| Formula | System | Method | Remark | Log10 of the uptake rate on Ru(0001) over that on SiOCH (150 °C) | Log10 of the uptake rate on Ru(0001) over that on SiOCH (250 °C) | Log10 of the uptake rate on Ru(0001) over that on SiOCH (350 °C) |
|---|---|---|---|---|---|---|
| bare Ru(0001) versus methylated amorphous SiO2 (a model of SiOCH), with 2.8 Si-CH3 and 1.4 OH per nm² | initial uptake of (ethylcyclopentadienyl)(pyrrolyl)ruthenium after the inhibitor aniline (100 Pa; a full layer wherever it stays), precursor at 10 Pa | transition-state theory on optB88-vdW//r²SCAN+rVV10 (no better than guessing on published processes) | r2SCAN+rVV10 missed its lab check on sticking probabilities; first steps on ideal surfaces, not a film's selectivity; one patch of a glass that a learned potential made; the slab may have a lower form; this approach missed its lab check on selectivity; uptake on Ru(0001) may be too high; uptake on SiOCH is rough | 10.0 | 8.2 | 7.0 |